At the a learned potential, quasi-harmonic to first order, on a structure that the potential relaxed and DFT didn't level, D022 TiAl3 (I4/mmm) shows an orientationally averaged coefficient of linear thermal expansion α at 300 K from a machine-learned interatomic potential of 11.5 ×10⁻⁶ K⁻¹, an average coefficient of linear thermal expansion between 300 and 1000 K from a machine-learned interatomic potential of 12.6 ×10⁻⁶ K⁻¹, a mean Grüneisen constant at 300 K using a machine-learned force field of 1.59, a constant-volume temperature derivative of pressure at 300 K from a machine-learned force field of 3.67 MPa/K, an α_a(300 K) from a machine-learned interatomic potential of 11.0 ×10⁻⁶ K⁻¹ and an α_b (300 K, MLIP) of 11.0 ×10⁻⁶ K⁻¹. When it is measured, the linear thermal expansion coefficient is 13.5 10⁻⁶/K and the linear thermal expansion coefficient is 10.65 10⁻⁶/K (293 to 1143 K).
At the a learned potential, quasi-harmonic to first order, on a structure that the potential relaxed and DFT didn't level, monoclinic Sr₂SiO₄ shows an orientationally averaged coefficient of linear thermal expansion α at 300 K from a machine-learned interatomic potential of 10.0 ×10⁻⁶ K⁻¹, an average coefficient of linear thermal expansion between 300 and 1000 K from a machine-learned interatomic potential of 11.2 ×10⁻⁶ K⁻¹, a mean Grüneisen constant at 300 K using a machine-learned force field of 1.24 and a constant-volume temperature derivative of pressure at 300 K from a machine-learned force field of 2.77 MPa/K.
At the a learned potential, quasi-harmonic to first order, on a structure that the potential relaxed and DFT didn't level, CrB-type YSi (Cmcm) shows an orientationally averaged coefficient of linear thermal expansion α at 300 K from a machine-learned interatomic potential of 9.0 ×10⁻⁶ K⁻¹, an average coefficient of linear thermal expansion between 300 and 1000 K from a machine-learned interatomic potential of 9.7 ×10⁻⁶ K⁻¹, a mean Grüneisen constant at 300 K using a machine-learned force field of 1.48, a constant-volume temperature derivative of pressure at 300 K from a machine-learned force field of 2.61 MPa/K, an α_a(300 K) from a machine-learned interatomic potential of 6.2 ×10⁻⁶ K⁻¹ and an α_b (300 K, MLIP) of 10.0 ×10⁻⁶ K⁻¹.
At the a learned potential, quasi-harmonic to first order, on a structure that the potential relaxed and DFT didn't level, Zr₂TaB₆ (P6/mmm) shows an orientationally averaged coefficient of linear thermal expansion α at 300 K from a machine-learned interatomic potential of 5.1 ×10⁻⁶ K⁻¹, an average coefficient of linear thermal expansion between 300 and 1000 K from a machine-learned interatomic potential of 6.8 ×10⁻⁶ K⁻¹, a mean Grüneisen constant at 300 K using a machine-learned force field of 1.49, a constant-volume temperature derivative of pressure at 300 K from a machine-learned force field of 4.05 MPa/K, an α_a(300 K) from a machine-learned interatomic potential of 4.2 ×10⁻⁶ K⁻¹ and an α_b (300 K, MLIP) of 4.2 ×10⁻⁶ K⁻¹.